DFT results

formula; symmetry; system; functional; remark; result
PtAuAg2; Pmm2; -; DFT (PBEsol); -; "density of electronic states g(E) within roughly 0.2 eV on either side of the Fermi level 0.351 states/eV per atom; average Fermi velocity 8.088 10⁵ m/s; Voigt–Reuss–Hill shear modulus 43.47 GPa; Young's modulus (Voigt–Reuss–Hill average) 120.1 GPa; Poisson's ratio (Hill) 0.381; polycrystalline longitudinal sound velocity 3.812 km s⁻¹"
MoNb₈(110) surface; I4/mmm, #139; 13.8 Å film; r²SCAN+SOC; -; workfunction 4.58 eV
PtCoSr₃O₆; R3̄c, #167; -; r2SCAN meta-GGA; doubtful: the run may have ended in a false, metastable or unconverged electronic or spin state; "calculated largest spacing between adjacent energy levels near the Fermi level 1.578 eV; calculated E_gap (HOMO-LUMO) 0.000 eV"
Sr2AgGe2; C2/m; -; MACE-MPA-0 (machine-learned potential); without LO-TO splitting; maximum zone-center phonon frequency (no LO-TO splitting) 209 cm^-1
Rh₂IrTi₃(101) surface; P4/mmm, #123; 8.4 Å film; r2SCAN meta-GGA; -; "mean NN distance 2.551 Å; vertical distance between the film's topmost and bottommost nuclei 7.669 Å; minimum nearest-neighbour distance 2.517 Å"
Cu₂BaO₃; Cmmm, #65; neutral copper self-interstitial, 36-atom cell, from the pure elements; MACE-MPA-0 (machine-learned potential); -; defect formation enthalpy ΔHf 0.81 eV
CrP₂(100) surface; C2/m, #12; 7.1 Å film; r²SCAN+rVV10; -; density of electronic states g(E) within roughly 0.2 eV on either side of the Fermi level 0.483 states/eV per atom
PtCoNi2Ge4; Pm; -; LAK; doubtful: it includes the strain energy of another functional's geometry; enthalpy of formation -0.16 eV atom⁻¹
TiZnN₂; I4̄2d, #122; neutral zinc vacancy, 40-atom cell; r2SCAN meta-GGA; -; "total spin moment per cell 2 μ_B; highest spin moment of any atom 0.274 μ_B"
BiIn₂Ni₈; P4/mmm, #123; neutral indium vacancy, 44-atom cell; DFT (PBEsol); -; "density of electronic states g(E) within roughly 0.4 eV on either side of the Fermi level 1.111 states/eV per atom; spin polarisation of the electronic states near the Fermi level -16.04 %; total spin moment per cell 4.21 μ_B; highest spin moment of any atom 0.324 μ_B"
MgZn3O4; I4/mmm; (100) surface, 8.5 Å film; HISS; -; electron affinity χ 2.50 eV
MgRb₂CsBr₅(100) surface; Immm, #71; 7.9 Å film; MACE-MPA-0 (machine-learned potential); -; surface energy 0.21 J/m2